Simulation summary

1. reaction SiH4* + Cl* → SiH3* + HCl* on Ni-terminated δ-Ni2Si(100) (axes b < a < c) precovered with 5.7 Cl per nm², 1.05 nm² cell: RPBE//rev-vdW-DF2 (remark: not checked against measurements; an adsorbed state may be short-lived) reaction energy (each species adsorbed separately) 0.23 eV